First-principles data

Compound, Case, Theory, Remark, Result
regular O atom near the interface of Al2O3 on cation-terminated In0.5Ga0.5As(001), "1.2 Å into the amorphous Al2O3 from interface 1, the upper cation-terminated (001) face of In0.5Ga0.5As against Al2O3, total charge +1, reaction: H in a bond of the channel → H on the interface's O", HISS + transition-state theory with a kT/h prefactor, one path at one site in one model; the bonds that change differ from those named; not checked against measurements, log10 of the zero-point-corrected forward rate per second (at 125 °C) -4.6; log10 of the zero-point-corrected forward rate per second (at 400 °C) 2.8; log10 of the zero-point-corrected reverse rate per second (at 125 °C) -8.4; log10 of the zero-point-corrected reverse rate per second (at 400 °C) 0.5
near-interface Si dangling bond with three Si back-bonds at HfO₂/Si(001), "0.7 Å into the Si from interface 2, the lower (001) face of Si against HfO2, total charge 0, reaction: Si-H → bare Si + H on a nearby anion", RPBE + transition-state theory with a kT/h prefactor, one path at one site in one model; the same calculation in HSE06 missed its lab check, log10 of the zero-point-corrected forward rate per second (at 125 °C) 0.0; log10 of the zero-point-corrected forward rate per second (at 400 °C) 5.5; log10 of the zero-point-corrected reverse rate per second (at 125 °C) 5.3; log10 of the zero-point-corrected reverse rate per second (at 400 °C) 8.7
near-interface Ge dangling bond with three Ge back-bonds at HfO₂/Ge(001), "0.7 Å into the Ge from interface 2, the lower (001) face of Ge against HfO2, total charge 0, reaction: Ge-H + H2O → Ge-OH + H2", HSE06 + transition-state theory with a kT/h prefactor, one path at one site in one model; may include a change elsewhere in the stack; not checked against measurements, log10 of the zero-point-corrected forward rate per second (at 125 °C) -4.4; log10 of the zero-point-corrected forward rate per second (at 400 °C) 2.9; log10 of the zero-point-corrected reverse rate per second (at 125 °C) -8.1; log10 of the zero-point-corrected reverse rate per second (at 400 °C) 0.7
an O vacancy near the interface of Al2O3 on In-terminated InP(001), "0.1 Å into the amorphous Al2O3 from interface 1, the upper cation-terminated (001) face of InP against Al2O3, total charge +2, reaction: H in the O vacancy + H on a nearby anion → the vacancy + H2", HSE06 + transition-state theory with a kT/h prefactor, one path at one site in one model; the reactants have a lower arrangement; not checked against measurements, log10 of the zero-point-corrected forward rate per second (at 125 °C) -16.1; log10 of the zero-point-corrected forward rate per second (at 400 °C) -4.0
•Si≡Si_2O defect in the near-interface region of HfO₂/SiO₂ on (001)-oriented Si (structural model 2), "0.5 Å into the Si from interface 1, the upper (001) face of Si against SiO2, total charge 0, reaction: Si• + HCl → Si-Cl + H", HISS + transition-state theory with a kT/h prefactor, one path at one site in one model; not checked against measurements, log10 of the zero-point-corrected forward rate per second (at 125 °C) 6.1; log10 of the zero-point-corrected forward rate per second (at 400 °C) 9.1; log10 of the zero-point-corrected reverse rate per second (at 125 °C) 4.5; log10 of the zero-point-corrected reverse rate per second (at 400 °C) 8.2
regular gallium–oxygen bond near the interface of Al₂O₃ on GaN(0001), "0.1 Å into the amorphous Al2O3 from interface 1, the Ga face, (0001), of GaN against Al2O3, total charge 0, reaction: among the atoms of Ga-O + HF, a step that breaks Ga-O, Al-F, O-H and Al-F and forms Ga-F, O-H, O-Al and O-Al", RPBE + transition-state theory with a kT/h prefactor, one path at one site in one model; a more direct path may be much lower; not checked against measurements, log10 of the zero-point-corrected forward rate per second (at 125 °C) -10.3; log10 of the zero-point-corrected forward rate per second (at 400 °C) -0.6; log10 of the zero-point-corrected reverse rate per second (at 125 °C) 7.7; log10 of the zero-point-corrected reverse rate per second (at 400 °C) 10.0
"V_O defect in the interface region of a-HfO₂ on a-SiO₂, interface model 2", "0.6 Å into the amorphous SiO2 from interface 1, total charge 0, reaction: the O vacancy + H2 → 2 H on its cations", r²SCAN + transition-state theory with a kT/h prefactor, one path at one site in one model; the bonds that change differ from those named; not checked against measurements, log10 of the zero-point-corrected forward rate per second (at 125 °C) -15.4; log10 of the zero-point-corrected forward rate per second (at 400 °C) -3.6; log10 of the zero-point-corrected reverse rate per second (at 125 °C) -18.9; log10 of the zero-point-corrected reverse rate per second (at 400 °C) -5.7
O-vacancy defect near the interface of an amorphous Hf₀.₅Zr₀.₅O₂ film on amorphous SiO₂, "1.9 Å into the amorphous SiO2 from interface 1, total charge 0, reaction: Si-Si + H2 → Si-H + H-Si", HISS + transition-state theory with a kT/h prefactor, one path at one site in one model; may include a change elsewhere in the stack; not checked against measurements, log10 of the zero-point-corrected forward rate per second (at 125 °C) -24.6; log10 of the zero-point-corrected forward rate per second (at 400 °C) -9.0; log10 of the zero-point-corrected reverse rate per second (at 125 °C) -16.4; log10 of the zero-point-corrected reverse rate per second (at 400 °C) -4.2
near-interface Ge dangling bond with three Ge back-bonds at GeO₂/Ge(001), "0.9 Å into the Ge from interface 1, total charge 0, reaction: Ge-H + NH3 → Ge-NH2 + H2", HISS + transition-state theory with a kT/h prefactor, one path at one site in one model; a route with other bond changes is lower; an end point may not be fully relaxed; not checked against measurements, log10 of the zero-point-corrected forward rate per second (at 125 °C) -10.2; log10 of the zero-point-corrected forward rate per second (at 400 °C) -0.6; log10 of the zero-point-corrected reverse rate per second (at 125 °C) -9.9; log10 of the zero-point-corrected reverse rate per second (at 400 °C) -0.4
intact Zr–O bond near the interface of monoclinic-phase ZrO₂(001) on amorphous SiO₂, "0.3 Å into the monoclinic ZrO2 from interface 1, total charge 0, reaction: Zr-O + H2 → Zr-H + H-O", HSE06 + transition-state theory with a kT/h prefactor, one path at one site in one model; not checked against measurements, log10 of the zero-point-corrected forward rate per second (at 125 °C) -8.2; log10 of the zero-point-corrected forward rate per second (at 400 °C) 0.7; log10 of the zero-point-corrected reverse rate per second (at 125 °C) 7.1; log10 of the zero-point-corrected reverse rate per second (at 400 °C) 9.7
"Si dangling bond with three O back-bonds near the nitrided SiO₂/Si₀.₇₅Ge₀.₂₅(110) interface, with the Si₀.₇₅Ge₀.₂₅ strained to Si", "6.1 Å into the amorphous SiO2 from interface 1, total charge 0, reaction: Si• + HF → Si-F + H", LC-ωPBE + transition-state theory with a kT/h prefactor, "one path at one site in one model; the released atom ends up bonded, not free; the reactants have a lower arrangement; not checked against measurements", log10 of the zero-point-corrected forward rate per second (at 125 °C) 3.0; log10 of the zero-point-corrected forward rate per second (at 400 °C) 7.3
regular silicon-oxygen bond near the interface of amorphous Al₂O₃ on amorphous SiO₂, "0.4 Å into the amorphous Al2O3 from interface 1, total charge 0, reaction: Si-O + H2 → Si-H + H-O", r²SCAN+rVV10 + transition-state theory with a kT/h prefactor, "one path at one site in one model; more than one step, with one saddle converged; not checked against measurements", log10 of the zero-point-corrected forward rate per second (at 125 °C) -26.4; log10 of the zero-point-corrected forward rate per second (at 400 °C) -10.1; log10 of the zero-point-corrected reverse rate per second (at 125 °C) -13.3; log10 of the zero-point-corrected reverse rate per second (at 400 °C) -2.4
near-interface N DB (backed by 2 Si) in the SiO₂/Si₃N₄ stack, "2.8 Å into the amorphous Si3N4 from interface 2, total charge 0, reaction: N-H → bare N + H on a nearby anion", RPBE + transition-state theory with a kT/h prefactor, one path at one site in one model; no saddle lies above both ends; not checked against measurements, log10 of the zero-point-corrected forward rate per second (at 125 °C) -1.8; log10 of the zero-point-corrected forward rate per second (at 400 °C) 4.5
interfacial Ge dangling bond (Si₂Ge back-bonds) at SiO₂ on unstrained Si₀.₅Ge₀.₅(001), "0.5 Å into the Si0.5Ge0.5 from interface 2, total charge 0, reaction: Ge• + HF → Ge-F + H", LC-ωPBE + transition-state theory with a kT/h prefactor, "one path at one site in one model; the released atom ends up bonded, not free; not checked against measurements", log10 of the zero-point-corrected forward rate per second (at 125 °C) -1.3; log10 of the zero-point-corrected forward rate per second (at 400 °C) 4.7; log10 of the zero-point-corrected reverse rate per second (at 125 °C) -2.7; log10 of the zero-point-corrected reverse rate per second (at 400 °C) 3.9
an O vacancy near the interface of Al2O3 on Si(001), "0.5 Å into the amorphous Al2O3 from interface 2, the lower (001) face of Si against Al2O3, total charge +1, reaction: H in the O vacancy → the vacancy + H on a nearby anion", HSE06 + transition-state theory with a kT/h prefactor, one path at one site in one model; not checked against measurements, log10 of the zero-point-corrected forward rate per second (at 125 °C) -5.2; log10 of the zero-point-corrected forward rate per second (at 400 °C) 2.4
an O vacancy near the interface of HfO2/SiO2 on Si0.75Ge0.25(001) strained to Si, "0.7 Å into the amorphous SiO2 from interface 1, the upper (001) face of Si0.75Ge0.25 against SiO2, total charge 0, reaction: Si-Si + HF → Si-F + H-Si", RPBE + transition-state theory with a kT/h prefactor, one path at one site in one model; not checked against measurements, log10 of the zero-point-corrected forward rate per second (at 125 °C) 0.6; log10 of the zero-point-corrected forward rate per second (at 400 °C) 5.8
near-interface C dangling bond (C_3 back-bonds) at SiO₂/diamond(111), "0.7 Å into the diamond from interface 1, total charge 0, reaction: C• + H2 → C-H + H", HISS + transition-state theory with a kT/h prefactor, one path at one site in one model; not checked against measurements, log10 of the zero-point-corrected forward rate per second (at 125 °C) 5.8; log10 of the zero-point-corrected forward rate per second (at 400 °C) 8.9; log10 of the zero-point-corrected reverse rate per second (at 125 °C) 5.3; log10 of the zero-point-corrected reverse rate per second (at 400 °C) 8.6
a Si dangling bond (backed by three N) near the interface of Si3N4 on the polar faces of Al0.25Ga0.75N, "5.1 Å into the amorphous Si3N4 from interface 2, the N face, (000-1), of Al0.25Ga0.75N against Si3N4, total charge 0, reaction: Si-H → bare Si + H on a nearby anion", HISS + transition-state theory with a kT/h prefactor, one path at one site in one model; not checked against measurements, log10 of the zero-point-corrected forward rate per second (at 125 °C) -16.1; log10 of the zero-point-corrected forward rate per second (at 400 °C) -4.0; log10 of the zero-point-corrected reverse rate per second (at 125 °C) 5.2; log10 of the zero-point-corrected reverse rate per second (at 400 °C) 8.6
regular Si-O bond near the interface of SiO2 on relaxed Si0.25Ge0.75(001), "0.4 Å into the Si0.25Ge0.75 from interface 1, total charge 0, reaction: Si-O + H2 → Si-H + H-O", r²SCAN+rVV10 + transition-state theory with a kT/h prefactor, one path at one site in one model; not checked against measurements, log10 of the zero-point-corrected forward rate per second (at 125 °C) -15.0; log10 of the zero-point-corrected forward rate per second (at 400 °C) -3.4
a regular Ga-O bond near the interface of SiO2 on the polar faces of GaN, "0.0 Å into the GaN from interface 1, the Ga face, (0001), of GaN against SiO2, total charge 0, reaction: among the atoms of Ga-O + HF, a step that breaks Ga-O, Ga-F and O-H and forms Ga-F, Ga-O and O-H", HISS + transition-state theory with a kT/h prefactor, one path at one site in one model; a more direct path may be much lower; not checked against measurements, log10 of the zero-point-corrected forward rate per second (at 125 °C) 6.1; log10 of the zero-point-corrected forward rate per second (at 400 °C) 9.1; log10 of the zero-point-corrected reverse rate per second (at 125 °C) -2.8; log10 of the zero-point-corrected reverse rate per second (at 400 °C) 3.9
vacant oxygen site near the boundary between the Al₂O₃ overlayer and arsenic-terminated GaAs(001), "2.5 Å into the amorphous Al2O3 from interface 1, the upper As-terminated (001) face of GaAs against Al2O3, total charge +1, reaction: H in the O vacancy → the vacancy + H on a nearby anion", r²SCAN + transition-state theory with a kT/h prefactor, one path at one site in one model; not checked against measurements, log10 of the zero-point-corrected forward rate per second (at 125 °C) -13.6; log10 of the zero-point-corrected forward rate per second (at 400 °C) -2.5
near-interface Si dangling bond with three Si back-bonds at SiO₂/Si(001), "0.7 Å into the Si from interface 2, total charge 0, reaction: Si-H + H2O → Si-OH + H2", RPBE + transition-state theory with a kT/h prefactor, one path at one site in one model; not checked against measurements, log10 of the zero-point-corrected forward rate per second (at 125 °C) -5.7; log10 of the zero-point-corrected forward rate per second (at 400 °C) 2.2; log10 of the zero-point-corrected reverse rate per second (at 125 °C) -9.6; log10 of the zero-point-corrected reverse rate per second (at 400 °C) -0.2
a regular Hf-O bond near the interface of HfO2 on In-terminated InAs(001), "3.2 Å into the amorphous HfO2 from interface 1, the upper cation-terminated (001) face of InAs against HfO2, total charge 0, reaction: among the atoms of Hf-O + H2, a step that breaks In-O, In-O, O-Hf, O-Hf, Hf-O and H-H and forms In-O, In-H, O-Hf, O-H, O-Hf, Hf-O and Hf-O", HISS + transition-state theory with a kT/h prefactor, one path at one site in one model; a more direct path may be much lower; not checked against measurements, log10 of the zero-point-corrected forward rate per second (at 125 °C) 1.0; log10 of the zero-point-corrected forward rate per second (at 400 °C) 6.1; log10 of the zero-point-corrected reverse rate per second (at 125 °C) 6.7; log10 of the zero-point-corrected reverse rate per second (at 400 °C) 9.5
"Si dangling bond with one Ge, one O and one Si neighbour near the interface of HfO₂/SiO₂ on (001)-oriented Si₀.₅Ge₀.₅ strained to Si", "0.4 Å into the Si0.5Ge0.5 from interface 4, the lower (001) face of Si0.5Ge0.5 against SiO2, total charge -1, reaction: Si-H + H in a bond of the channel → bare Si + H2", HSE06 + transition-state theory with a kT/h prefactor, one path at one site in one model; the bonds that change differ from those named; this method missed its lab check, log10 of the zero-point-corrected forward rate per second (at 125 °C) -4.5; log10 of the zero-point-corrected forward rate per second (at 400 °C) 2.8; log10 of the zero-point-corrected reverse rate per second (at 125 °C) 5.7; log10 of the zero-point-corrected reverse rate per second (at 400 °C) 8.8